DFT results

When P at the Σ11 (332)[1-10] symmetric tilt grain boundary in fcc Cu (0.83 solute atoms per nm²) is calculated with DFT (PBEsol) (remark: the same calculation in r2SCAN missed its lab check), the segregation energy from its most stable site in bulk Cu (negative if bound) (most stable site) is -0.54 eV.